We ran SevenNet-l3i5 (machine-learned potential) on trigonal InGa3N3As (space group P3m1) and found that its heat of formation is -0.09 eV/atom. When monoclinic Sc2InAl3N6 (space group Pm) is calculated with PET-OMat-S (machine-learned potential), the heat of formation is -1.13 eV/atom. We ran r2SCAN+SOC on tetragonal ZrVRu2 (space group P4/mmm) and found that its heat of formation is -0.41 eV/atom. When TiPt5P (space group P4/mmm) is calculated with r2SCAN, the heat of formation is -0.73 eV/atom. When cubic ZnGaAl (space group F-43m) is calculated with HSE06, the heat of formation is 0.08 eV/atom. We ran rev-vdW-DF2 on orthorhombic SnGe2N4 (space group Imma) (remark: doubtful: it includes the strain energy of another functional's geometry) and found that its heat of formation is 0.19 eV/atom. When spinel magnesium indium selenide is calculated with r2SCAN+D3(BJ) (remark: doubtful: it includes the strain energy of another functional's geometry), the heat of formation is -0.92 eV/atom. When cubic Rb2SrCdCl6 (space group Fm-3m) is calculated with optB88-vdW, the heat of formation is -2.12 eV/atom.